Computed values

According to r2SCAN meta-GGA, monoclinic yttrium metaphosphate in Cc has a refractive index with the optical electric field at polar angle 16° from the z-axis and azimuthal angle 0° from the x-axis of 1.548, an index of refraction for b-polarized light of 1.556 and a refractive index with the optical electric field at polar angle 74° from the z-axis and azimuthal angle 180° from the x-axis of 1.572.

According to r2SCAN meta-GGA, triclinic KHC4O4Cl2 in P1 has a refractive index with the optical electric field at polar angle 44° from the z-axis and azimuthal angle −1° from the x-axis of 1.493, a refractive index with the optical electric field at polar angle 61° from the z-axis and azimuthal angle 124° from the x-axis of 1.647 and a refractive index with the optical electric field at polar angle 60° from the z-axis and azimuthal angle −127° from the x-axis of 1.741.